Simulation summary

Task: estimate the PBE0-D3(BJ)/SMD//B3LYP-D4 result for the aqueous cleavage of the Si-O bond of Si(OH)F2-OH by H2F3⁻ (3 further explicit waters, etchant at 1 mol/L, associative path) (remark: this method missed its lab check).
Answer: Gibbs free energy of the reactant complex relative to the separated reactants at 25 °C 2.0 kJ/mol, G(TS1) − G(separated reactants) for Si–F bond formation with H transfer at 25 °C 27.8 kJ/mol, G(first intermediate, adduct) − G(separated reactants) at 25 °C -7.3 kJ/mol, Gibbs free energy of the second transition state (H transfer) relative to the separated reactants at 25 °C 12.7 kJ/mol, Gibbs free energy of the second intermediate (adduct) relative to the separated reactants at 25 °C 2.9 kJ/mol and Gibbs free energy change from the isolated reactants to transition state 3 (silicon–oxygen bond scission) at 25 °C 23.9 kJ/mol